Q: What does the Bethe-Salpeter equation (on r2SCAN's bands) give for F₆Li₃Tl (#33) (gap: G0W0)?
A: The Bethe-Salpeter binding energy E_b of the first singlet exciton is 1.848 eV, the first bright exciton energy above S_1 is 0.000 meV, the energy difference ΔE between the first non-dark singlet state and the lowest singlet state is 0.000 meV, the total oscillator strength of the lowest bright exciton is 0.13 per nm³, the first bright exciton's oscillator strength in its most strongly absorbed polarisation is 0.4 per nm³ and the exciton singlet–triplet splitting is 804.6 meV.